Calculated properties

With HSE06 on r²SCAN+rVV10 geometries, we obtain for a freestanding (0001)-oriented film of wurtzite AlN (P63mc, 4 cation layers thick) (bare, faces named by its polarization as cut) (remark: not checked against measurements; the film left that phase as it relaxed, and what it became depends on the search; the k-mesh can miss a band edge) an ionisation energy (polarization's positive face) of 6.19 eV, an ionisation energy (polarization's negative face) of 6.20 eV, an electron affinity (polarization's positive face) of 1.10 eV, an electron affinity (polarization's negative face) of 1.12 eV and a theoretical band gap (counting any surface states) of 5.08 eV.

With RPBE, we obtain for off-center C_Si in Ni3Si (Pm-3m) (remark: not checked against measurements) a formation energy relative to that of C's most stable site (extreme Ni-rich limit, where a native defect costs no energy) of 0.52 eV, a formation energy relative to that of C's most stable site (extreme Si-rich limit, where a native defect costs no energy) of 2.14 eV and a formation energy relative to that of C's most stable site (chemical potentials midway between their two extremes) of 1.33 eV.